Computed values

compound, system, theory, remark, result
hydrogenated amorphous silicon carbide (SiC:H) with 42% H (modelled as Si40C44H60), "reaction Si-Si + H2S → Si-SH + H-Si of one molecule with one Si-Si bond, at one 2.4 Å bond picked for a low transition state, with the attacked Si bonded to 3 C and 1 Si, and the leaving Si to 3 C and 1 Si at angles of 96°, 101° and 118° to the bond, in the product", r2SCAN+rVV10, the glass is a bond-switching model; other bonds change too, Si···Si separation between the attacked centre and the departing atom 3.13 Å; distance of the molecule's sulfur atom from the attacked silicon atom 2.31 Å; r(S_mol···H_transferred) 2.51 Å; internuclear distance r from the migrating H to the leaving-group Si 1.51 Å
"SiOₓ glass (x = 1.75, simulated as Si₄₀O₇₀)", "reaction Si-Si + NH3 → Si-NH2 + H-Si of one molecule with one Si-Si bond, in the reacted configuration of a chosen 2.35 Å Si–Si bond whose attacked Si is bonded to 3 O and 1 Si and whose leaving Si is bonded to 3 O and 1 Si at 102°, 103° and 132° to it", r2SCAN+rVV10, the glass is a bond-switching model; other bonds change too, Si···Si separation between the attacked centre and the departing atom 3.40 Å; distance of the molecule's nitrogen atom from the attacked silicon atom 1.76 Å; r(N_mol···H_transferred) 3.48 Å; internuclear distance r from the migrating H to the leaving-group Si 1.48 Å
"hydrogenated amorphous silicon, with 10% H (modelled as H12Si108)", "reaction Si-Si + CH3OH → Si-OCH3 + H-Si of one molecule with one Si-Si bond, at one 2.45 Å bond picked for a low transition state, with the attacked Si bonded to 1 H and 3 Si, and the leaving Si to 4 Si at angles of 109°, 119° and 122° to the bond, in the product", r2SCAN+rVV10, a learned potential made the glass, Si···Si separation between the attacked centre and the departing atom 3.94 Å; distance of the molecule's oxygen atom from the attacked silicon atom 1.66 Å; r(O_mol···H_transferred) 4.19 Å; internuclear distance r from the migrating H to the leaving-group Si 1.50 Å
silicon-rich hydrogenated amorphous silicon nitride (SiN:H) with 13% H (modelled as Si52N56H16), "reaction Si-Si + H2 → Si-H + H-Si of one molecule with one Si-Si bond, at one 2.37 Å bond picked for a low product, with the attacked Si bonded to 3 N and 1 Si, and the leaving Si to 3 N and 1 Si at angles of 98°, 98° and 117° to the bond, in the product", r2SCAN+rVV10, the glass is a bond-switching model, Si···Si separation between the attacked centre and the departing atom 3.49 Å; distance from the molecule-derived attacking H to the attacked Si site 1.46 Å; d(H_attacking–H_transferred) 3.52 Å; internuclear distance r from the migrating H to the leaving-group Si 1.47 Å